Calculated properties

r²SCAN gives a (100) slab of palladium silicide (Pd₂Si) (P4/nmm, #129) (3.7 Å thick film) a mean distance to the closest neighbouring atom of 2.382 Å, a film thickness (nucleus to nucleus) of 2.143 Å and a closest atom–atom distance of 2.378 Å.

vdW-DF2 predicts that Cu2 Ni1 Sn4 (C2/m, #12) has a DOS within ~0.2 eV of E_F of 0.357 states/eV per atom.

GGA-PBEsol predicts that a neutral fluorine vacancy in Ag1 F6 Fr2 K1 (Fm3̄m, #225) (30-atom supercell, referenced to the pure elements) has an E_form of 1.46 eV.

PBEsol+DMFT predicts that a palladium atom occupying a nickel lattice site in Co2 Ge2 Ni1 (P6̄m2, #187) (1 in every 6 substituted) (remark: not the ground state) has a maximum long-time d-shell magnetic moment in the paramagnetic phase of 0.497 Bohr magnetons and a max. instantaneous d moment of 1.492 Bohr magnetons.

GGA-PBEsol gives the Ga1 Ge1 Pt1(110) surface (F4̄3m, #216) (10.5 Å thick film) a WF of 4.78 eV.

r²SCAN gives Ga substituting for In in Y4InS2 (P21/m) (1 in 4) a substitutional energy of -0.05 eV.

HSE predicts that a tin atom occupying an indium lattice site in ordered In₀.₄Al₀.₆P (C2, #5) (1 in every 6 substituted) has a computed largest gap near E_F of 2.107 eV and a computed E_LUMO − E_HOMO of 0.000 eV.

GGA-PBEsol gives Cu3 La2 Ni4 Pd3 (Cmmm, #65) a heat of formation of -0.35 eV/atom.